DFT results

Calculations on a free-standing (100) film of 6 cation layers cut from monoclinic (P21/c) HfO2 (with 2 NH3 taken up on each face per 27 Å² cell) with HSE06 on r2SCAN+rVV10 geometries (remark: this method missed its lab check; sensitive to the arrangement of H; the k-mesh can miss a band edge) yield an ionisation energy (from the bulk band edge, mean of both faces) of 5.10 eV.

Calculations on a Pbcn ZrO₂ (011) slab in vacuum (8 cation layers) (indexed on a 5.0 × 5.6 × 5.2 Å cell, bare) with one-shot HSE06 on r2SCAN+rVV10 orbitals and geometries (remark: not checked against measurements; the Pbcn crystal isn't quite a minimum; the film left that phase as it relaxed, and what it became depends on the search; the k-mesh can miss a band edge) yield an ionisation energy (mean of both faces) of 7.50 eV, an electron affinity (mean of both faces) of 1.79 eV and a calculated band gap (counting any surface states) of 5.7 eV.

Calculations on an unsupported (111) nanosheet comprising 5 cationic layers of m-Hf₀.₅Zr₀.₅O₂ (P21/c) (Hf and Zr in alternate planes, 2×1 cell, bare) with one-shot HSE06 on r2SCAN+rVV10 orbitals and geometries (remark: this method missed its lab check; the k-mesh can miss a band edge) yield an ionisation energy (from the bulk band edge, mean of both faces) of 8.00 eV.